the Σ35 (513)[11-2] symmetric tilt grain boundary in rock-salt MgO
functional: r2SCAN meta-GGA
remark: from thin grains and few k-points, so it can be tenths of an eV off; the two grains' band edges are offset, which narrows the gap
highest occupied level relative to the bulk valence band maximum: 0.03 eV
lowest empty level relative to the bulk conduction band minimum: -1.17 eV

Σ51 (551)[1-10] symmetric tilt grain boundary in diamond-cubic Si
functional: GGA-PBEsol
remark: from thin grains and few k-points, so it can be tenths of an eV off
highest occupied level relative to the bulk valence band maximum: -0.03 eV
lowest empty level relative to the bulk conduction band minimum: -0.11 eV